First-principles data

Crystal  System  Method  Remark  Core-level C 1s binding energy (from the Fermi level, calibrated to one measured line) [eV]
Ru(0001), with a full layer of H in fcc hollows  C atom (in a molecule with no bond to the surface; bonded to 2 H, C and S) of intact adsorbed HexSH, coverage 0.99 per nm²  RPBE ΔSCF on r2SCAN+rVV10 geometries  its lab check passed, but had no case like this  285.09